Calculations on a surface N atom (bonded to 2 H and Si, and to Hf of the adsorbate; donating an H bond to N; 0.1 Å below the adsorbate-free surface's top heavy atom; one of 3 alike) beside the adsorbed product of the step Hf-N-H* + SiH2Cl2 → Hf-N-SiH2Cl* + HCl (earlier: HfCl4 binds at N-H and loses Cl as HCl, then NH3 replaces the grafted group's Cl with NH2, releasing HCl (three times)) on β-Si₃N₄(0001) surface with 6.0 NH₂ and 6.0 NH groups per nm² (surface coverage 0.67 nm⁻²) with r2SCAN on r2SCAN+rVV10 geometries (remark: the product may have lower forms) yield a Bader charge on N in the ground state of -1.62 e, a Bader charge of N with the core hole (hole charge included) of -1.46 e and a spread of the N 1s initial-state shifts across like atoms (highest minus lowest) of 0.33 eV.
Calculations on a defect pair of a N vacancy defect and interstitial H in AlN (aluminum nitride) (charge +2, atom: N with 5 Al at 1.92 to 2.32 Å, 4.8 Å from the defect) with r2SCAN meta-GGA (remark: the H fills the vacancy) yield a ground-state Bader charge of N of -2.43 e and a Bader charge difference Δq of N (defective minus pristine crystal) of -0.03 e.